- diamond cubic Si (space group Fd-3m), interstitial N, neutral, 1 unpaired electron: HSE06 (remark: from a small supercell, whose images affect the defect strongly) smallest eigenvalue of the on-site force-constant matrix of N 3.9 eV/Å², N self-force constant in the principal direction of intermediate stiffness 25.6 eV/Å², on-site force constant of N along the stiffest direction 32.6 eV/Å²
- zinc-blende InAs (space group F-43m), N on As's site, neutral: PBEsol (remark: the host's gap nearly or wholly closes in this functional) on-site IFC of N (isotropic) 9.8 eV/Å²
- C (carbon) (space group Fd-3m), N at an interstitial site, neutral, 1 unpaired electron: PBEsol (remark: from a small supercell, whose images affect the defect strongly) smallest eigenvalue of the on-site force-constant matrix of N 10.4 eV/Å², N self-force constant in the principal direction of intermediate stiffness 69.5 eV/Å², on-site force constant of N along the stiffest direction 103 eV/Å²
- 4H-silicon carbide, N atom occupying a C lattice site, 4H polytype, hexagonal (h) C site, charge +1: r²SCAN smallest eigenvalue of the on-site force-constant matrix of N 18.3 eV/Å², N self-force constant in the principal direction of intermediate stiffness 18.4 eV/Å², on-site force constant of N along the stiffest direction 18.4 eV/Å²
- alpha-alumina, N at an interstitial site, charge -3: HSE06 smallest eigenvalue of the on-site force-constant matrix of N 16.4 eV/Å², N self-force constant in the principal direction of intermediate stiffness 27.4 eV/Å², on-site force constant of N along the stiffest direction 35.5 eV/Å²
- zinc-blende indium phosphide (space group F-43m), N atom occupying a P lattice site, neutral: HSE06 on-site IFC of N (isotropic) 11.0 eV/Å²